Simulation summary

Q: What does HSE06 ΔSCF on r²SCAN geometries give for a metal with a share of the trapped electrons at interstitial H (charge -1; with two electrons trapped on metals) in amorphous Ga-Zn-O with Ga:Zn = 1:5 (remark: not checked against measurements; a learned potential made the glass; without the cell's charged background, about 0.2 eV higher per unit of positive charge; most sites may ionize in a larger cell; most sites include a lasting rearrangement of the glass; most sites are probably less stable than at charge +1)?
A: The average Zn 2p binding energy shift for 42 sites occupied by Zn, with respect to the Zn average in the defect-free film is -0.23 eV, the ΔE_B(Zn 2p) relative to the Zn average in the defect-free film (minimum of 42 Zn sites) is -1.08 eV, the Zn 2p core-level binding energy shift relative to the Zn average in the defect-free film (maximum over 42 sites where the atom is Zn) is 0.61 eV, the Zn 2p core-level shift (CLS) averaged over the 9 sites with 2 O as bonded neighbours and referenced to the mean Zn binding energy in the defect-free film is -0.04 eV and the Zn 2p core-level shift (CLS) averaged over the 33 sites with 3 O as bonded neighbours and referenced to the mean Zn binding energy in the defect-free film is -0.28 eV.

Task: estimate the LC-ωPBE-D3(BJ)/SMD//B3LYP-D4 result for In–P bond cleavage in In(OH)2(H2O)-PH2 (a cluster model of InP) by OH⁻ in aqueous solution (1 further explicit water, etchant at 1 mol/L, a second alternative to the lowest path found, hydrolysis) (remark: this method missed its lab check; the metal has fewer neighbors than in many solids, so may react far more easily than its film; the metal may hold too few waters; with so few waters the barrier may be far off; ωB97M-V's barriers on metals are below measured ones).
Answer: Gibbs free energy of activation ΔG‡ at 25 °C for the greatest climb from the reactants or any previously reached minimum 108.7 kJ mol⁻¹

Task: estimate the r²SCAN+rVV10 result for an O vacancy near the interface of HfO2/SiO2 on Si0.75Ge0.25(001) strained to Si (2.6 Å into the amorphous SiO2 from interface 1, the upper (001) face of Si0.75Ge0.25 against SiO2, total charge 0, reaction: among the atoms of Si-Si + HF, a step that breaks F-H and forms Hf-O, O-Hf, Si-H and Si-F) (remark: one path at one site in one model; a more direct path may be much lower; the reactants have a lower arrangement; not checked against measurements).
Answer: ΔE‡ (forward) 0.72 eV

Q: What does HSE06 on r²SCAN geometries give for an O atom (bonded to 2 Ga and 1 Zn; 3.31 Å from the defect) at an O vacancy (charge 0; the missing O was bonded to 1 In and 2 Ga; nearest metals Ga at 1.4 Å, Ga at 1.5 Å, In at 3.3 Å, In at 3.4 Å and Ga at 3.5 Å) in amorphous InGaZnO_x (In/Ga/Zn molar ratio 1/2/1) (remark: such values missed their lab check; a learned potential made the glass; includes a lasting rearrangement of the glass)?
A: The ¹⁷O C_Q is 4.29 MHz.

Task: estimate the rev-vdW-DF2 result for the band of the antisymmetric Si-H stretch of SiH3 bonded to Ge (2 modes per cell) at the reacting site after the step Si2H6(g) → SiH3* + SiH3* (at two bonded surface atoms (bare Ge and bare Ge)) on otherwise H-covered Si(110) (1.3 nm² cell) (remark: not checked against measurements; the product may have lower forms).
Answer: out-of-plane IR intensity per cell 0.5 km/mol

Task: estimate the r²SCAN on HSE06 geometries result for C on B's site next to C on B's site in BN (space group F-43m) (charge +1, spin 1/2, about Cs symmetry, nucleus: C with 4 N at 1.42 to 1.52 Å, part of the defect, 2.85 Å from the atom with the most spin) (remark: in a test radical the isotropic part was over 25% off the all-electron value).
Answer: carbon-13 contact hyperfine coupling -7.84 MHz and ¹³C anisotropic hyperfine parameter b (A∥ = a + 2b) -1.00 MHz

Q: What does PBEsol on HSE06 geometries give for Os at the Al position (Os_Al) in 2H-AlN (charge +3, spin 1, about C3v symmetry, nucleus: Al with 4 N at 1.85 to 2.00 Å, 3.21 Å from the atom with the most spin, mean of 6 alike)?
A: The ²⁷Al C_Q is 11.7 MHz and the spin density integrated over the atom's Voronoi cell is 0.012 electrons.

Q: What does r²SCAN + T-matrix give for a substitutional Au dopant (Au_C) in cubic diamond (C) (neutral, 3 unpaired electrons) (remark: not checked against measurements; leaves out scattering by the defect's spin or reorientation)?
A: The lowest frequency of resonant phonon scattering, identified from phase shifts, sharp or broad is 4.6 THz.